Calculated properties

Rh2AuGa [P4/mmm]
functional: r2SCAN meta-GGA
number of electrons in occupied 4p states per Ga atom: 2.0
occupied Ga 4p band centre relative to E_F: -4.18 eV

Mg₂Ag₇InSb₂ [Cmmm]
functional: r2SCAN meta-GGA
number of electrons in occupied 5s states per Sb atom: 1.8
occupied Sb 5s band centre relative to E_F: -9.41 eV
number of electrons in occupied 5p states per Sb atom: 4.3
occupied Sb 5p band centre relative to E_F: -2.94 eV

SrLa3Pd8 [R3m]
functional: r2SCAN meta-GGA
number of electrons in occupied 5d states per La atom: 2.1
occupied La 5d band centre relative to E_F: -2.74 eV
number of electrons in occupied 4f states per La atom: 0.2
occupied La 4f band centre relative to E_F: -2.43 eV
number of electrons in occupied 4d states per Pd atom: 9.3
occupied Pd 4d band centre relative to E_F: -3.04 eV

ZnSeF [C2]
functional: r2SCAN meta-GGA
number of electrons in occupied 3d states per Zn atom: 10
occupied Zn 3d band center relative to the valence band maximum: -5.38 eV
number of electrons in occupied 4p states per Se atom: 4.5
occupied Se 4p band center relative to the valence band maximum: -2.11 eV
number of electrons in occupied 2p states per F atom: 5.8
occupied F 2p band center relative to the valence band maximum: -3.98 eV

GdGaF6 [R-3]
functional: r2SCAN meta-GGA
number of electrons in occupied 4p states per Ga atom: 0.5
occupied Ga 4p band center relative to the valence band maximum: -3.13 eV
number of electrons in occupied 2p states per F atom: 5.6
occupied F 2p band center relative to the valence band maximum: -1.54 eV

BeB₂H₆ [Ibam]
functional: r²SCAN+rVV10
number of electrons in occupied 2p states per B atom: 2.7
occupied B 2p band center relative to the valence band maximum: -2.15 eV
number of electrons in occupied 1s states per H atom: 0.9
occupied H 1s band center relative to the valence band maximum: -3.31 eV

CaZn₂Br₆·6H₂O [C2/m]
functional: r²SCAN+rVV10
number of electrons in occupied 3d states per Zn atom: 10
occupied Zn 3d band center relative to the valence band maximum: -5.33 eV
number of electrons in occupied 2p states per O atom: 5.1
occupied O 2p band center relative to the valence band maximum: -4.10 eV
number of electrons in occupied 1s states per H atom: 0.4
occupied H 1s band center relative to the valence band maximum: -7.00 eV

Cu₃Al [Pmmm]
functional: r2SCAN meta-GGA
number of electrons in occupied 3d states per Cu atom: 9.8
occupied Cu 3d band centre relative to E_F: -3.45 eV
number of electrons in occupied 3p states per Al atom: 2.7
occupied Al 3p band centre relative to E_F: -4.38 eV

NaBi(SO4)2 [P21/m]
functional: r2SCAN meta-GGA
number of electrons in occupied 2p states per O atom: 4.9
occupied O 2p band center relative to the valence band maximum: -2.80 eV

La2Pd3Si2 [C2/m]
functional: r2SCAN meta-GGA
number of electrons in occupied 5d states per La atom: 2.2
occupied La 5d band centre relative to E_F: -2.25 eV
number of electrons in occupied 4f states per La atom: 0.2
occupied La 4f band centre relative to E_F: -1.91 eV
number of electrons in occupied 4d states per Pd atom: 9.2
occupied Pd 4d band centre relative to E_F: -3.49 eV

Li₄ZnN₃H₃ [Imm2]
functional: r2SCAN meta-GGA
number of electrons in occupied 3d states per Zn atom: 10
occupied Zn 3d band center relative to the valence band maximum: -5.64 eV
number of electrons in occupied 2p states per N atom: 4.8
occupied N 2p band center relative to the valence band maximum: -2.68 eV
number of electrons in occupied 1s states per H atom: 0.3
occupied H 1s band center relative to the valence band maximum: -5.39 eV

Fe₂Co₃Zn [Cmmm]
functional: r2SCAN meta-GGA
number of electrons in occupied 3d states per Fe atom: 6.7
occupied Fe 3d band centre relative to E_F: -3.27 eV
number of electrons in occupied 3d states per Co atom: 7.9
occupied Co 3d band centre relative to E_F: -2.56 eV
number of electrons in occupied 3d states per Zn atom: 9.9
occupied Zn 3d band centre relative to E_F: -7.56 eV